First-principles data

Q: What does hybrid DFT (HSE06) give for In_Sn (8-fold site) in Rh5Sn3 (Cmmm, #65) (1 in 12)?
A: The density of states within about 0.4 eV of the Fermi energy is 0.366 states/eV per atom.

Q: What does rev-vdW-DF2 give for F6HgNaRb2 (Fm-3m, #225) (remark: doubtful: the cells may differ in a second way, such as a distortion that only some of them made, so their differences needn't come from the stated change)?
A: The density of states within about 0.4 eV of the Fermi energy is 0.497 states/eV per atom.

Task: estimate the v2-sregTM result for Pb substituting for In (site 4 of 6) in Au5Ag2In6Sb2 (P1) (1 in 12).
Answer: density of states within about 0.4 eV of the Fermi energy 0.330 states/eV per atom

Task: estimate the HISS result for Ga_Ge (4-fold site) in AsAu4Ge3Sr2 (C222, #21) (1 in 9).
Answer: density of states within about 0.4 eV of the Fermi energy 0.308 states/eV per atom

Task: estimate the DFT (PBEsol) result for Fe_Mn in MnTiW2 (F-43m, #216) (1 in 8).
Answer: density of states within about 0.4 eV of the Fermi energy 0.636 states/eV per atom

Q: What does DFT (PBEsol) give for B_N (next to 1 Mo and 5 W) in MoN2W2Zr (P4mm, #99) (6.25% B)?
A: The density of states within about 0.4 eV of the Fermi energy is 0.636 states/eV per atom.

Q: What does DFT (r2SCAN) give for Co5Ir (P-62m, #189)?
A: The density of states within about 0.4 eV of the Fermi energy is 0.814 states/eV per atom, the spin polarization around the Fermi energy is -63.36 % and the largest atomic spin magnetic moment is 1.933 Bohr magnetons.

Task: estimate the vdW-DF2 result for Ag_Pd^{×} in AgPd2Zn (Fm-3m, #225) (32-atom cell).
Answer: density of states within about 0.4 eV of the Fermi energy 0.303 states/eV per atom

Task: estimate the DFT (r2SCAN) result for Mn_Ni in FeNiSe4 (C2/m, #12) (1 in 6).
Answer: density of states within about 0.4 eV of the Fermi energy 0.528 states/eV per atom, spin polarization around the Fermi energy -10.24 %, net spin magnetisation per cell 16.45 Bohr magnetons and largest atomic spin magnetic moment 3.281 Bohr magnetons

Q: What does r2SCAN+D3(BJ)-ATM give for Pt2Se3Te3Ti (P3m1, #156)?
A: The density of states within about 0.4 eV of the Fermi energy is 0.391 states/eV per atom, the spin polarization around the Fermi energy is 36.31 % and the largest atomic spin magnetic moment is 0.345 Bohr magnetons.

Task: estimate the TM result for CaRh3O4 (Pm-3n).
Answer: density of states within about 0.4 eV of the Fermi energy 0.885 states/eV per atom

Task: estimate the optB88-vdW result for L12 Pt3Ti.
Answer: density of states within about 0.4 eV of the Fermi energy 0.806 states/eV per atom